Crystal & Space group & Theory & Result \\
\hline
ordered Mg$_{0.75}$Hg$_{0.25}$Se & #31 & the study of doping limits (r2SCAN+rVV10, against HSE06's band edges) & VBM-referenced Fermi energy at the hole-doping limit 0.29 eV; CBM energy minus n-type Fermi-level pinning energy 0.08 eV; doping limit (lesser of n-type and p-type) 0.08 eV \\
Ba$_2$Ga$_2$Se$_5$ & #61 & the study of doping limits (r2SCAN+rVV10, against HSE06's band edges) & VBM-referenced Fermi energy at the hole-doping limit -0.18 eV; CBM energy minus n-type Fermi-level pinning energy 0.34 eV; larger of the n-type and p-type doping limits 0.34 eV \\
ordered Mg$_{0.5}$Cd$_{0.5}$S & #166 & the study of doping limits (r2SCAN, against HSE06's band edges) & VBM-referenced Fermi energy at the hole-doping limit 0.23 eV; CBM energy minus n-type Fermi-level pinning energy 0.06 eV \\
BaCu2O4 & I41/a & the study of doping limits (r2SCAN, against HSE06's band edges) & VBM-referenced Fermi energy at the hole-doping limit 0.47 eV; CBM energy minus n-type Fermi-level pinning energy -0.80 eV \\
Na$_3$Be$_2$ZnP$_3$ & #189 & the study of doping limits (r2SCAN, against HSE06's band edges) & VBM-referenced Fermi energy at the hole-doping limit -0.43 eV; CBM energy minus n-type Fermi-level pinning energy -0.94 eV; larger of the n-type and p-type doping limits -0.43 eV \\
GeS$_2$ (germanium disulfide) & #122 & the study of doping limits (r2SCAN, against HSE06's band edges) & VBM-referenced Fermi energy at the hole-doping limit 0.20 eV; CBM energy minus n-type Fermi-level pinning energy 0.48 eV \\
Ca$_2$La$_2$NiO$_6$(O$_2$) & #14 & the study of doping limits (r2SCAN, against HSE06's band edges) & VBM-referenced Fermi energy at the hole-doping limit 0.98 eV \\
GeSi$_2$Te$_4$SeS & #24 & the study of doping limits (r2SCAN+rVV10, against HSE06's band edges) & VBM-referenced Fermi energy at the hole-doping limit 0.10 eV; CBM energy minus n-type Fermi-level pinning energy -0.22 eV \\
Al$_3$AsP$_2$ & #36 & the study of doping limits (r2SCAN, against HSE06's band edges) & VBM-referenced Fermi energy at the hole-doping limit -0.38 eV; CBM energy minus n-type Fermi-level pinning energy -0.36 eV; larger of the n-type and p-type doping limits -0.36 eV \\
MgSn2O5 & Cmcm & the study of doping limits (r2SCAN, against HSE06's band edges) & VBM-referenced Fermi energy at the hole-doping limit 1.74 eV; CBM energy minus n-type Fermi-level pinning energy -0.59 eV \\
ordered SrSe$_{0.75}$S$_{0.25}$ & #221 & the study of doping limits (r2SCAN+rVV10, against HSE06's band edges) & VBM-referenced Fermi energy at the hole-doping limit -0.28 eV; CBM energy minus n-type Fermi-level pinning energy -1.39 eV \\
ordered In$_{0.75}$Ga$_{0.25}$N & #121 & the study of doping limits (r2SCAN+rVV10, against HSE06's band edges) & VBM-referenced Fermi energy at the hole-doping limit 0.09 eV; CBM energy minus n-type Fermi-level pinning energy -2.65 eV \\